Compound; Symmetry; Method; vib. free energy (50 K) [meV per atom]; vib. free energy (100 K) [meV per atom]; vib. free energy (200 K) [meV per atom]; vib. free energy (298 K) [meV per atom]; vib. free energy (600 K) [meV per atom]; vib. free energy (1000 K) [meV per atom]
SrZnMnP2O8; P-1; r2SCAN+U; 82; 81; 71; 55; -28; -189
rutile GeO2; P42/mnm; DFT-r2SCAN; 85; 84; 79; 68; 3; -136
ScNi2SbO6; R3; r2SCAN+U; 69; 68; 61; 48; -31; -190
elpasolite-type AgKCs2F6; -; DFT-r2SCAN; 32; 27; 4; -30; -174; -424
Na3Sr2TaO6; C2/m; DFT-r2SCAN; 53; 51; 40; 20; -79; -268
Rb2PdTe2; Immm; r2SCAN+rVV10; 16; 7; -26; -70; -250; -550
In4Ba5Te4S7; Imm2; r2SCAN+rVV10; 24; 18; -8; -45; -202; -469
Sb4Te3; R-3m; r2SCAN+rVV10; 16; 7; -25; -68; -247; -544